DFT-r2SCAN gives NbPtIn (F-43m) an energy of formation of -0.56 eV per atom.
PET-OMat-S (machine-learned potential) gives MgCeSn (I4/mmm) (+2% biaxial strain in the (100) plane) a lowest optical phonon at the zone centre (negative if imaginary) of 52.34 cm⁻¹.
DD-PBE0 predicts that ZnSrC$_{2}$O$_{6}$ (#148) (under biaxial strain of -0.75% in the (10-10) plane) has a calculated smallest direct gap of 8.742 eV.
DFT-PBEsol gives monoclinic HfO$_{2}$ (shear strain of +1.12% between the [001] and [010] directions) an energy relative to the unstrained cell of 0.441 meV/atom and a shear stress of 1.103 GPa.
DFT (LDA) gives HgZn$_{2}$AsI$_{3}$ (#6) a volume of 32.2 Å³ per atom.
AM05 predicts that Cu$_{2}$V$_{3}$ (#139) (at 6 GPa) has a volume of 12.0 Å³ per atom.
AM05 predicts that Fr2ZnCdI6 (P-3m1) has a hole mass (harmonic mean over directions) of 0.854 m_e.
DFT (LDA) gives Al$_{2}$MgS$_{4}$ (#111) a highest zone-centre vibration of the computed cell of 490.1 cm⁻¹.